OH-terminated a-SiO2, 4.1 OH/nm², etch step (*O)2SiF2 + HF(g) + NH3(g) → (*O)SiF3 + *OH + NH3(g) (HF breaking the Si-O back bond, with NH3 as the proton's relay; once the site has reacted with 1 HF), one Si at the site coordinated before the step to F at 1.57 and 1.58 Å and O at 1.59 and 1.61 Å, 1.45 nm² simulation cell / ωB97M-V//r2SCAN+rVV10 (remark: not checked against measurements; one patch of a glass that a learned potential made; one site of one small amorphous model; the surface is metastable, as it has a lower form) / co-adsorption energy of both molecules before reaction (negative if bound): -1.63 eV / reaction energy (from the separated reactants to the separated products): -0.60 eV / reaction energy (from the separated reactants to the adsorbed products, before desorption): -1.15 eV / desorption energy of the gaseous product: 0.55 eV